Computed values

Be incorporated on the In sublattice in zinc-blende indium(III) phosphide was studied in a hydrogen-like model (on r2SCAN+rVV10's band mass) (remark: a hydrogen-like estimate), where its defect's acceptor level, above the valence-band top equals 0.05 eV and its defect's deepest level, from the nearer band edge equals 0.05 eV.